α-cristobalite SiO2(101) with 4.9 single silanols per nm², reaction O-VO(OiPr)2* + H2O → O-V(OH)2(OiPr)2* (addition across a double bond; following O-H* + VO(OiPr)3 → O-VO(OiPr)2* + iPrOH; the grafted V is bonded to one O of the surface), 1.63 nm² cell by r2SCAN+rVV10 => length of the newly formed V-O bond in the product 1.89 Å, bond length d_H–O in the reaction product (shorter of two new bonds) 0.98 Å, r(H-O) of the longer of the two newly formed bonds in the final state 1.00 Å